Calculated properties

gas-phase dissociative electron attachment e⁻ + TaCl4(dmp) → TaCl4 + dmp⁻, dmp: 3-dimethylaminopropyl; r2SCAN-D4//ωB97X-D3(BJ) (remark: not checked against measurements); thermodynamic energy threshold E_thr at 0 K: 3.15 eV
dissociative electron attachment to gas-phase CHCl₂I yielding Cl⁻ and CHClI; ωB97M-V//ωB97X-D3(BJ) (remark: not checked against measurements); thermodynamic energy threshold E_thr at 0 K: -0.43 eV
dissociative ionization of gas-phase CH₃CHF₂ by electron impact to give CH₃CHF⁺ + F + 2e⁻, parent molecule: 1,1-difluoroethane; B2GP-PLYP-D3(BJ)//ωB97X-D3(BJ) (remark: this method's mean absolute error is over its lab check's limit); thermodynamic energy threshold E_thr at 0 K: 12.94 eV
gas-phase ion-pair formation e⁻ + Ge(NMe2)3 → Ge(NMe2)2⁺ + NMe2⁻ + e⁻; PBE0-D3(BJ)//ωB97X-D3(BJ) (remark: not checked against measurements); thermodynamic energy threshold E_thr at 0 K: 7.86 eV
dissociative electron attachment to gas-phase PdF₄ yielding F⁻ and PdF₃; r2SCAN-D4//ωB97X-D3(BJ) (remark: not checked against measurements); thermodynamic energy threshold E_thr at 0 K: -1.06 eV
the gas-phase dissociative electron attachment e⁻ + BMe(NEtMe) → B(NEtMe) + CH3⁻; B2GP-PLYP-D3(BJ)//ωB97X-D3(BJ) (remark: not checked against measurements); thermodynamic energy threshold E_thr at 0 K: 2.97 eV
the gas-phase dissociative electron attachment e⁻ + CClI3 → CClI2⁻ + I; PBE0-D3(BJ)//ωB97X-D3(BJ) (remark: not checked against measurements); thermodynamic energy threshold E_thr at 0 K: -0.68 eV
gas-phase electron-impact dissociative ionization ZrOBr₂ + e⁻ → Br⁺ + ZrOBr + 2e⁻; ωB97M-V//ωB97X-D3(BJ) (remark: not checked against measurements); thermodynamic energy threshold E_thr at 0 K: 16.10 eV
gas-phase dissociative ionization e⁻ + MoMeCl3 → MoMeCl2 + Cl⁺ + 2 e⁻; r2SCAN-D4//ωB97X-D3(BJ) (remark: not checked against measurements); thermodynamic energy threshold E_thr at 0 K: 16.99 eV
dissociative ionization of gas-phase SiClBr₂ by electron impact to give SiClBr⁺ + Br + 2e⁻; PBE0-D3(BJ)//ωB97X-D3(BJ) (remark: not checked against measurements); thermodynamic energy threshold E_thr at 0 K: 11.62 eV
electron-impact ion-pair formation from gas-phase CoO(OH)₂ yielding CoO(OH)⁺ and OH⁻; ωB97M-V//ωB97X-D3(BJ) (remark: not checked against measurements; unsure, as CCSD(T) disagrees; a ground state's spin is unsure; spin-contaminated); thermodynamic energy threshold E_thr at 0 K: 10.80 eV
gas-phase dissociative electron attachment e⁻ + MoO2Cl(NEt2) → MoOCl(NEt2) + O⁻; r2SCAN-D4//ωB97X-D3(BJ) (remark: not checked against measurements; a ground state's spin is unsure); thermodynamic energy threshold E_thr at 0 K: 5.33 eV
dissociative attachment process e + RuClBr → Cl + RuBr⁻ in the gas phase; ωB97M-V//ωB97X-D3(BJ) (remark: not checked against measurements); thermodynamic energy threshold E_thr at 0 K: 2.45 eV
the gas-phase dissociative electron attachment e⁻ + IrMeF → IrMe⁻ + F; r2SCAN-D4//ωB97X-D3(BJ) (remark: not checked against measurements; a ground state's spin is unsure); thermodynamic energy threshold E_thr at 0 K: 3.12 eV
gas-phase dissociative electron attachment e⁻ + GeCl3(OPh) → GeCl2(OPh) + Cl⁻; ωB97M-V//ωB97X-D3(BJ) (remark: not checked against measurements); thermodynamic energy threshold E_thr at 0 K: 0.27 eV
the gas-phase dissociative ionization e⁻ + CF3OCF=CF2 → CF2CFO⁺ + CF3 + 2 e⁻, parent molecule: perfluoro(methyl vinyl ether); PBE0-D3(BJ)//ωB97X-D3(BJ); thermodynamic energy threshold E_thr at 0 K: 11.85 eV
gas-phase ion-pair formation e⁻ + IrMeCl → IrCl⁻ + CH3⁺ + e⁻; PBE0-D3(BJ)//ωB97X-D3(BJ) (remark: not checked against measurements; a ground state's spin is unsure); thermodynamic energy threshold E_thr at 0 K: 10.83 eV
dissociative electron attachment to gas-phase BH₂(CO) yielding H⁻ and BH(CO); PBE0-D3(BJ)//ωB97X-D3(BJ) (remark: not checked against measurements); thermodynamic energy threshold E_thr at 0 K: 3.11 eV
the gas-phase dissociative ionization e⁻ + Zr(allyl)Cl3 → ZrCl3 + allyl⁺ + 2 e⁻; r2SCAN-D4//ωB97X-D3(BJ) (remark: not checked against measurements); thermodynamic energy threshold E_thr at 0 K: 10.87 eV
dissociative electron attachment to gas-phase SiH(OH)₃ yielding H⁻ and Si(OH)₃; r2SCAN-D4//ωB97X-D3(BJ) (remark: not checked against measurements); thermodynamic energy threshold E_thr at 0 K: 3.21 eV
gas-phase dissociative electron attachment e⁻ + EtPO3H2 → CH3CH2P(O)OH + OH⁻, parent molecule: ethylphosphonic acid; PBE0-D3(BJ)//ωB97X-D3(BJ) (remark: not checked against measurements); thermodynamic energy threshold E_thr at 0 K: 3.35 eV
the gas-phase ion-pair formation e⁻ + MoOS2 → MoS2⁺ + O⁻ + e⁻; B2GP-PLYP-D3(BJ)//ωB97X-D3(BJ) (remark: not checked against measurements; the double hybrid and the other functionals disagree; spin-contaminated); thermodynamic energy threshold E_thr at 0 K: 13.26 eV
the gas-phase dissociative electron attachment e⁻ + Li(OH) → Li + OH⁻; ωB97M-V//ωB97X-D3(BJ) (remark: not checked against measurements); thermodynamic energy threshold E_thr at 0 K: 2.68 eV
gas-phase ion-pair dissociation e⁻ + MoHF₃ → MoHF₂⁺ + F⁻ + e⁻; r2SCAN-D4//ωB97X-D3(BJ) (remark: not checked against measurements); thermodynamic energy threshold E_thr at 0 K: 10.96 eV
dissociative electron attachment to gas-phase TaOI yielding O⁻ and TaI; ωB97M-V//ωB97X-D3(BJ) (remark: not checked against measurements; a ground state's spin is unsure); thermodynamic energy threshold E_thr at 0 K: 6.77 eV
gas-phase ion-pair dissociation e⁻ + HfI₄ → HfI₃⁺ + I⁻ + e⁻; ωB97M-V//ωB97X-D3(BJ) (remark: not checked against measurements); thermodynamic energy threshold E_thr at 0 K: 8.04 eV
dissociative ionization of gas-phase GaO(OH) by electron impact to give Ga(OH)⁺ + O + 2e⁻; PBE0-D3(BJ)//ωB97X-D3(BJ) (remark: not checked against measurements); thermodynamic energy threshold E_thr at 0 K: 12.59 eV
dissociative attachment process e + TaCl₄ → Cl + TaCl₃⁻ in the gas phase; PBE0-D3(BJ)//ωB97X-D3(BJ) (remark: not checked against measurements; a ground state's spin is unsure); thermodynamic energy threshold E_thr at 0 K: 2.99 eV
gas-phase ion-pair formation e⁻ + Ru(CO)3(tBu-dad) → Ru(CO)2(tBu-dad)⁻ + CO⁺ + e⁻, tBu-dad: 1,4-di-tert-butyl-1,4-diazabutadiene; B2GP-PLYP-D3(BJ)//ωB97X-D3(BJ) (remark: not checked against measurements; spin-contaminated); thermodynamic energy threshold E_thr at 0 K: 13.39 eV
dissociative attachment process e + W(O)H₂ → H + W(O)H⁻ in the gas phase; CCSD(T)//ωB97X-D3(BJ) (remark: not checked against measurements; some of this molecule's thresholds have a large triples correction); thermodynamic energy threshold E_thr at 0 K: 1.79 eV
the gas-phase dissociative electron attachment e⁻ + GaFBr2 → GaBr2⁻ + F; ωB97M-V//ωB97X-D3(BJ) (remark: not checked against measurements); thermodynamic energy threshold E_thr at 0 K: 1.92 eV
the gas-phase ion-pair formation e⁻ + 1-C4F8 → CF2CFCF2CF2⁺ + F⁻ + e⁻, parent molecule: octafluoro-1-butene; PBE0-D3(BJ)//ωB97X-D3(BJ) (remark: not checked against measurements); thermodynamic energy threshold E_thr at 0 K: 10.53 eV